Simulation summary

Formula & Case & Functional & Remark & q$_{Bader}$(attacked As) [e] & QTAIM charge of the leaving Se atom [e] \\
\hline
amorphous As$_2$Se$_3$ network & reaction As-Se + NH3 → As-NH2 + H-Se of one molecule with one As-Se bond, at a representative 2.5 Å As–Se bond, attacked As coordinated by 3 Se, leaving Se by 2 As, As–Se–As angle 88°, before adsorption of the molecule & r2SCAN+rVV10 & a learned potential made the glass & 0.56 & -0.36 \\